First-principles data

formula & symmetry & system & expt. & functional & result \\
\hline
Ir2VO7 & P21/c & - & - & r2SCAN+rVV10 & energy above the convex hull of competing phases 23 meV atom⁻¹; energy of cohesion 5.46 eV/atom; D(EF) 0.33 per eV per atom \\
tetragonal caesium azide & - & - & density = 3.5 g/cm³ (approximate) & r2SCAN+rVV10 & theoretical density 3.46 g cm⁻³; energy of cohesion 4.04 eV/atom \\
BaCo₈RuSi₄ & I4/mcm, #140 & (1 1 0) surface plane & - & DFT-r2SCAN & vacuum work function 2.9 eV \\
Ti₄CoIr & P4₂/mmc, #131 & - & - & DFT-r2SCAN & magnetic moment per atom 0.0 μ_B/atom \\